Simulation summary

Task: estimate the PBEsol result for Cs₂CaCl₂I₂ in I4/mmm, tetragonal.
Answer: shear modulus (Hill average) 7.12 GPa, Young's modulus (Hill average) 18.61 GPa, elastic constant C11 38.45 GPa, elastic constant C12 12.17 GPa and elastic constant C13 5.15 GPa

Q: What does CAM-B3LYP give for Sc₂AlGaN₄ in R3m, rhombohedral?
A: The theoretical band gap is 5.10 eV.